Calculated properties

When the N_i defect in 4H-CSi (minimum-energy configuration at every charge state) is calculated with DFT-HSE06 (remark: not checked against measurements), the formation energy relative to the unstrained crystal at -1.5% hydrostatic volume strain, charge +1, Fermi energy at the valence band edge is 229 meV, the formation energy relative to the unstrained crystal at +1.5% hydrostatic volume strain, charge +1, Fermi energy at the valence band edge is -221 meV, the change in defect formation energy at -2% biaxial strain in the (001) plane for charge state +1, with the Fermi level at the VBM is 628 meV, the change in defect formation energy at +2% biaxial strain in the (001) plane for charge state +1, with the Fermi level at the VBM is -500 meV, the ΔE_form (-1% strain, uniaxial stress ∥ [100], q = +1, EF at VBM, most stable orientation) is 92 meV and the ΔE_form (+1% strain, uniaxial stress ∥ [100], q = +1, EF at VBM, most stable orientation) is -155 meV. We ran DFT-HSE06 on the V_O defect in ordered Hf0.5Zr0.5O2 (Pc) (atomically ordered alloy, global-minimum geometry for each charge state q) (remark: not checked against measurements) and found that its formation energy relative to the unstrained crystal at -1.5% hydrostatic volume strain, defect charge 0 is -42 meV, its formation energy relative to the unstrained crystal at +1.5% hydrostatic volume strain, defect charge 0 is 35 meV, its strain-induced shift in formation energy under -2% in-plane biaxial strain on (001), charge state q = 0 is -49 meV, its strain-induced shift in formation energy under +2% in-plane biaxial strain on (001), charge state q = 0 is 4 meV, its change in defect formation energy at -1% strain under uniaxial stress along [100], charge state 0 is -12 meV and its change in defect formation energy at +1% strain under uniaxial stress along [100], charge state 0 is 8 meV. When F on O's site next to N on O's site in HfO2 (Pca21) (in its lowest form at each charge) is calculated with DFT-HSE06 (remark: not checked against measurements), the formation energy relative to the unstrained crystal at -1.5% hydrostatic volume strain, defect charge 0 is 49 meV, the formation energy relative to the unstrained crystal at +1.5% hydrostatic volume strain, defect charge 0 is -46 meV, the strain-induced shift in formation energy under -2% in-plane biaxial strain on (001), charge state q = 0 is 56 meV, the strain-induced shift in formation energy under +2% in-plane biaxial strain on (001), charge state q = 0 is -40 meV, the change in defect formation energy at -1% strain under uniaxial stress along [100], charge state 0 is 0 meV and the change in defect formation energy at +1% strain under uniaxial stress along [100], charge state 0 is 3 meV. We ran DFT-HSE06 on the Zn_Ga–Li_Zn complex in GaInO4Zn (P2/m) (ordered cation sublattice, most stable configuration taken separately for each charge state) (remark: not checked against measurements) and found that its formation energy relative to the unstrained crystal at -1.5% hydrostatic volume strain, defect charge 0 is 86 meV, its formation energy relative to the unstrained crystal at +1.5% hydrostatic volume strain, defect charge 0 is -108 meV, its change in defect formation energy at -1% strain under uniaxial stress along [100], charge state 0 is 64 meV and its change in defect formation energy at +1% strain under uniaxial stress along [100], charge state 0 is -70 meV. We ran DFT-HSE06 on the H_i–V_O complex in wurtzite BeO (minimum-energy configuration at every charge state) (remark: not checked against measurements) and found that its formation energy relative to the unstrained crystal at -1.5% hydrostatic volume strain, charge -1, Fermi energy at the valence band edge is 71 meV, its formation energy relative to the unstrained crystal at +1.5% hydrostatic volume strain, charge -1, Fermi energy at the valence band edge is -76 meV, its change in defect formation energy at -2% biaxial strain in the (001) plane for charge state -1, with the Fermi level at the VBM is 67 meV, its change in defect formation energy at +2% biaxial strain in the (001) plane for charge state -1, with the Fermi level at the VBM is -248 meV, its ΔE_form (-1% strain, uniaxial stress ∥ [100], q = -1, EF at VBM, most stable orientation) is 12 meV and its ΔE_form (+1% strain, uniaxial stress ∥ [100], q = -1, EF at VBM, most stable orientation) is -63 meV. We ran DFT-HSE06 on the Si_Al–C_N complex in AlN (minimum-energy configuration at every charge state) (remark: the pair may not be bound; not checked against measurements) and found that its formation energy relative to the unstrained crystal at -1.5% hydrostatic volume strain, charge +2, Fermi energy at the valence band edge is 43 meV, its formation energy relative to the unstrained crystal at +1.5% hydrostatic volume strain, charge +2, Fermi energy at the valence band edge is -43 meV, its change in defect formation energy at -2% biaxial strain in the (001) plane for charge state +2, with the Fermi level at the VBM is -205 meV, its ΔE_form (-1% strain, uniaxial stress ∥ [100], q = +2, EF at VBM, most stable orientation) is -93 meV and its ΔE_form (+1% strain, uniaxial stress ∥ [100], q = +2, EF at VBM, most stable orientation) is 18 meV. When the Mg_Ga defect in β-Ga2O3 (minimum-energy configuration at every charge state) is calculated with DFT-HSE06 (remark: the supercell may bias an open shell's anisotropy; not checked against measurements), the formation energy relative to the unstrained crystal at -1.5% hydrostatic volume strain, charge +1, Fermi energy at the valence band edge is 95 meV, the formation energy relative to the unstrained crystal at +1.5% hydrostatic volume strain, charge +1, Fermi energy at the valence band edge is -98 meV, the change in defect formation energy at -2% biaxial strain in the (001) plane for charge state +1, with the Fermi level at the VBM is 267 meV, the change in defect formation energy at +2% biaxial strain in the (001) plane for charge state +1, with the Fermi level at the VBM is -221 meV, the change in defect formation energy at -1% strain under uniaxial stress along [100], charge state +1, Fermi level at the VBM is 57 meV and the change in defect formation energy at +1% strain under uniaxial stress along [100], charge state +1, Fermi level at the VBM is -57 meV. We ran DFT-HSE06 on the F_N–B_Ga complex in GaN (minimum-energy configuration at every charge state) (remark: not checked against measurements) and found that its formation energy relative to the unstrained crystal at -1.5% hydrostatic volume strain, defect charge 0 is -140 meV, its formation energy relative to the unstrained crystal at +1.5% hydrostatic volume strain, defect charge 0 is 125 meV, its strain-induced shift in formation energy under -2% in-plane biaxial strain on (001), charge state q = 0 is -998 meV, its strain-induced shift in formation energy for the lowest-energy defect orientation, uniaxial stress along [100], -1% strain, q = 0 is -161 meV and its strain-induced shift in formation energy for the lowest-energy defect orientation, uniaxial stress along [100], +1% strain, q = 0 is 150 meV. When interstitial Sc in diamond cubic Si (Fd-3m) (in its lowest form at each charge) is calculated with DFT-HSE06, the formation energy relative to the unstrained crystal at -1.5% hydrostatic volume strain, charge +2, Fermi energy at the valence band edge is 150 meV, the formation energy relative to the unstrained crystal at +1.5% hydrostatic volume strain, charge +2, Fermi energy at the valence band edge is -144 meV, the formation energy shift for q = +2 at EF = EV under -2% in-plane biaxial strain on (001), energetically preferred orientation is 410 meV, the formation energy shift for q = +2 at EF = EV under +2% in-plane biaxial strain on (001), energetically preferred orientation is 51 meV, the ΔE_form (-1% strain, uniaxial stress ∥ [110], q = +2, EF at VBM, most stable orientation) is 200 meV and the ΔE_form (+1% strain, uniaxial stress ∥ [110], q = +2, EF at VBM, most stable orientation) is 16 meV. We ran DFT-PBEsol on the Sc_Cu defect in Cu (remark: this method missed its lab check) and found that its formation energy relative to the unstrained crystal at -1.5% hydrostatic volume strain is 140 meV, its formation energy relative to the unstrained crystal at +1.5% hydrostatic volume strain is -136 meV, its change in defect formation energy at -2% biaxial strain in the (111) plane is 232 meV, its change in defect formation energy at +2% biaxial strain in the (111) plane is -236 meV, its strain-induced shift in formation energy, uniaxial stress along [100], ε = -1% is 14 meV and its strain-induced shift in formation energy, uniaxial stress along [100], ε = +1% is -18 meV. We ran DFT-PBEsol on the Ru_Sc defect in L12 Al3Sc (Pm-3m) (remark: not checked against measurements) and found that its formation energy relative to the unstrained crystal at -1.5% hydrostatic volume strain is -57 meV, its formation energy relative to the unstrained crystal at +1.5% hydrostatic volume strain is 52 meV, its formation energy relative to the unstrained crystal at -2% biaxial strain in the (001) plane, most stable orientation is -215 meV, its formation energy relative to the unstrained crystal at +2% biaxial strain in the (001) plane, most stable orientation is 22 meV, its strain-induced shift in formation energy for the lowest-energy defect orientation, uniaxial stress along [100], -1% strain is -43 meV and its strain-induced shift in formation energy for the lowest-energy defect orientation, uniaxial stress along [100], +1% strain is -14 meV. When the Re_Zr defect in monoclinic O2Zr (minimum-energy configuration at every charge state) is calculated with DFT-HSE06 (remark: the supercell may bias an open shell's anisotropy; not checked against measurements), the formation energy relative to the unstrained crystal at -1.5% hydrostatic volume strain, defect charge 0 is -14 meV, the formation energy relative to the unstrained crystal at +1.5% hydrostatic volume strain, defect charge 0 is 20 meV, the strain-induced shift in formation energy under -2% in-plane biaxial strain on (001), charge state q = 0 is -162 meV, the strain-induced shift in formation energy under +2% in-plane biaxial strain on (001), charge state q = 0 is 138 meV, the change in defect formation energy at -1% strain under uniaxial stress along [100], charge state 0 is 2 meV and the change in defect formation energy at +1% strain under uniaxial stress along [100], charge state 0 is 0 meV.